Simulation summary

When the Te_Cl defect (site 2 of 3) in Cs5Nb2S4Cl9 (space group Immm) (substituted fraction x = 1/18) is calculated with r²SCAN+D3(BJ), the calculated widest gap near the Fermi level is 1.171 eV and the calculated gap between filled and empty levels is 0.619 eV.
We ran r2SCAN on the Ca_Ba^0 defect (site 1 of 2) in Ba3CaRu2O9 (space group P63/mmc) (supercell of 30 atoms) (remark: not the ground state; doubtful: a missing or small moment may come from starting with too little spin, or none) and found that its calculated widest gap near the Fermi level is 0.666 eV and its calculated gap between filled and empty levels is 0.666 eV.